According to DFT (r2SCAN), K2NbBr2I4 [I4/mmm, no. 139] has a computed energy band gap of 0.00 eV. According to DFT (r2SCAN), W3BC3 [Imm2, no. 44] (on the lattice of V3BC3) has a density of states within about 0.2 eV of the Fermi energy of 0.405 states/eV per atom. According to DFT (PBEsol), In3AlSb4 [C2/m] (C2/m order with 46% unlike pairs) has a D_calc of 6.754 g/cc, a mean nearest-neighbour (NN) spacing of 2.932 Å, a length of lattice vector a of 14.72 Å, a length of lattice vector b of 8.440 Å, a unit-cell parameter c of 7.218 Å and a cell angle beta (conventional cell) of 109.7 deg. According to DFT (r2SCAN), the indium manganese vanadium hydride InMnVH6 [P312, no. 149] (remark: doubtful: the cell isn't fully relaxed) has an E_form of 0.16 eV atom⁻¹. At the PET-MAD-S 1.6 (machine-learned potential) level, the thallium rubidium potassium chloride TlRbK2Cl4 [P2/m, no. 10] shows a compression modulus of 19 GPa. According to DFT (r2SCAN), Ag2CuPS4 [I-42m] has an electron effective mass m* of 0.24 m_0. According to HSE06+D3, C10H6Se2 [P-1, no. 2] (+1% biaxial strain in the (001) plane) has a length of lattice vector a of 5.802 Å, a length of lattice vector b of 8.015 Å, a unit-cell parameter c of 9.975 Å, a D_calc of 2.106 g/cc, a mean nearest-neighbour (NN) spacing of 1.238 Å and a shortest C–neighbor distance in the first coordination shell of 1.079 Å. According to r2SCAN+D3(BJ), the titanium sulfide TiS2 [P6_3/mmc, no. 194] has a density of states within about 0.2 eV of the Fermi energy of 0.227 states/eV per atom, a polycrystalline shear modulus in the Voigt-Reuss-Hill approximation of 23.28 GPa, a Young's modulus E in the Hill approximation of 59.88 GPa, an energy relative to the 1T phase of 171.7 meV per atom and a Poisson's ratio (Voigt–Reuss–Hill average) of 0.286. According to PBEsol+DMFT, the rubidium palladium fluoride RbPdF6 [R-3m, no. 166] has a largest local d moment surviving at long times in the paramagnet of 0.746 μ_B and a maximum instantaneous local moment of a d shell of 1.391 μ_B. According to PET-OMat-S (machine-learned potential), intermetallic V2PdLi [P4/mmm, no. 123] has an E_form of 0.06 eV atom⁻¹. At the DFT (r2SCAN) level, the lead mercury selenide PbHg5Se6 [C2/m, no. 12] (on the lattice of PbSn5Se6) shows a computed energy band gap of 0.20 eV. According to mBEEF, intermetallic TaPd7 [Fm-3m, no. 225] has an E_form of -0.27 eV atom⁻¹. At the DFT (PBEsol) level, the sodium vanadium selenide Na3VSe4 [Immm, no. 71] shows a V/N of 38.8 A^3/atom. According to EV93, the cobalt nickel aluminum silicide CoNiAlSi2 [Pm, no. 6] has a density of states within about 0.4 eV of the Fermi energy of 0.237 states/eV per atom. According to SOGGA, the magnesium tin selenide MgSn5Se6 [C2/m, no. 12] (+5.4% shear strain between [100] and [010]) has a strain energy of 7.037 meV per atom and a σ_shear of 1.636 GPa. At the hybrid DFT (HSE06) level, B2 TiRu [Pm-3m] shows a density of states within about 0.2 eV of the Fermi energy of 0.168 states/eV per atom, an avg. Fermi velocity v_F of 7.314 10⁵ m/s, a polycrystalline shear modulus in the Voigt-Reuss-Hill approximation of 135.2 GPa, a Young's modulus E in the Hill approximation of 342.0 GPa, a stiffness matrix element C11 of 494.1 GPa and a stiffness matrix element C12 of 116.5 GPa. At the r2SCAN+SOC level, intermetallic ZrAu3 [Pmmn, no. 59] (+3% biaxial strain in the (010) plane) shows a density of states within about 0.2 eV of the Fermi energy of 0.491 states/eV per atom, a strain energy of 19.41 meV per atom and a half-trace of the in-plane stress tensor (compression negative) of 5.586 GPa. According to hybrid DFT (HSE06), Cu2InAlO4 [P2/m] (+0.5% biaxial strain in the (100) plane) has a computed energy band gap of 2.09 eV. At the DFT (r2SCAN) level, InGa4P5 [Cm] shows a V/N of 21.2 A^3/atom. According to rVV10, C10H6Te2 [P-1] (remark: doubtful: the cell isn't fully relaxed) has a direction-averaged hole mass m_h (harmonic mean) of 1.509 m_0. At the HSE03 level, intermetallic SrCa3MgIn3 [R-3m, no. 166] (R-3m order with 25% unlike pairs) (remark: doubtful: it includes the strain energy of another functional's geometry) shows an energy relative to the R3m ordering with 50% unlike pairs of 1.115 meV per atom. At the optPBE-vdW level, the lead tin selenide PbSn2Se3 [Immm, no. 71] (+0.75% biaxial strain in the (001) plane) shows a V/N of 29.3 A^3/atom. According to r2SCAN+SOC, intermetallic Cu3AgAl3 [R3, no. 146] (remark: doubtful: it includes the strain energy of another functional's geometry) has an energy relative to the P1 ordering with 50% unlike pairs of 10.61 meV per atom. According to BEEF-vdW, K2BaPtO4 [I-4m2] (+2% biaxial strain in the (001) plane) has a computed energy band gap of 0.00 eV.